First-principles data

compound & system & functional & remark & result \\
\hline
CH₃C(C)OH/Ru(0001) adsorption system & - & rev-vdW-DF2 & - & shortest C-Ru distance (adsorbate C, surface Ru) 2.02 Å; longest carbon-carbon bond length in the adsorbate 1.49 Å; C–H bond length in the adsorbate 1.10 Å; C–O bond length in the adsorbate 1.34 Å; O–H bond length in the adsorbate 0.99 Å \\
CH₃CNCH₃ adsorbed on Ru/Si-terminated CsCl-type RuSi(110) & - & rev-vdW-DF2 & - & shortest C-Ru distance (adsorbate C, surface Ru) 2.08 Å; shortest N-Ru distance (adsorbate N, surface Ru) 2.13 Å; intra-adsorbate C–C bond length 1.50 Å; d_max(C-N) within the adsorbate 1.46 Å \\
HfCp(NMe2)3 adsorbed on bare RuAl(110) & 1.00 intact molecules per nm² & vdW-DF2 & partly dissociated, with a bond stretched by over 18%; at best metastable, as a reacted form is lower in r2SCAN+rVV10 & shortest adsorbate–surface C–Ru distance 2.37 Å \\